## FeMo3Zr2 [P63/mmc, no. 194]
r2SCAN results
theoretical band gap E_g: 0.00 eV

## NaLuF4 [I41/amd]
HSE06 results
theoretical band gap E_g: 9.04 eV

## Al3ZnRh3Ru [R-3m, no. 166]
r2SCAN results
theoretical band gap E_g: 0.00 eV

## TlKCl4 [I41/a, no. 88]
PBE results
theoretical band gap E_g: 2.29 eV